Within r2SCAN, Cu2AgF4 in Cmmm, #65 (remark: doubtful: it includes the strain energy of another functional's geometry) is found to have a formation energy of -1.34 eV per atom. Within LDA, BaSrNb2O6 in Fm-3m, #225 is found to have a formation energy of -3.23 eV per atom. Within optB88-vdW, AlCN2 in P63/mmc (remark: doubtful: it includes the strain energy of another functional's geometry) is found to have a formation energy of -0.36 eV per atom. RuAl2 in I4/mmm, #139 was studied in WC, where its formation energy equals -0.65 eV per atom.